Calculated properties

Hf3ZrGe4Sb4 [I4mm] by AM05 -> average DOS within approximately ±0.4 eV of the Fermi level 0.338 states/eV per atom
rhombohedral ZnAu [#166], 4/4 superlattice by optB88-vdW -> average DOS within approximately ±0.4 eV of the Fermi level 0.292 states/eV per atom
Mo2Sn2PtS10 [P-3m1] by LAK -> average DOS within approximately ±0.4 eV of the Fermi level 0.243 states/eV per atom, spin polarization P close to the Fermi level -14.76 %, max. atomic spin moment ms 0.157 Bohr magnetons
tetragonal Sc3IrRuTl [#139] by DFT-HSE06 -> average DOS within approximately ±0.4 eV of the Fermi level 0.237 states/eV per atom, highest Γ-point phonon frequency of the simulation cell 344.6 1/cm, alloy formation enthalpy from the P4/mmm parent compounds Sc3Ru2Tl and Sc3Ir2Tl -28.69 meV/atom